amorphous In-Ga-Zn oxide (In:Ga:Zn = 3:1:1), Ga atom (bonded to 5 O at 1.82 to 2.14 Å), defect-free, quenched sample 7 / HSE06 on r²SCAN geometries (remark: such values missed their lab check; a learned potential made the glass) / ⁷¹Ga quadrupolar coupling constant C_Q -29.9 MHz